{"compound": "Cu2HgGeS2Te2", "space_group": "Fmm2, #42", "method": "DFT (r2SCAN)", "wavenumber of the lowest-lying optical phonon at the Brillouin zone centre (negative if imaginary) [1/cm]": 18.01}
{"compound": "CsYIn2Br6", "space_group": "R3", "method": "DFT (PBEsol)", "remark": "without LO-TO splitting", "maximum zone-center phonon frequency (no LO-TO splitting) [1/cm]": 179}